{"formula": "InAl4N2P3", "sg": "Cm", "xc": "r²SCAN", "volume [Å^3/atom]": 17.2}
{"formula": "Ga3AlP2Sb2", "sg": "P3m1", "case": "(11-20) surface, 4.1 Å film", "xc": "HSE06", "electron affinity [eV]": 3.61}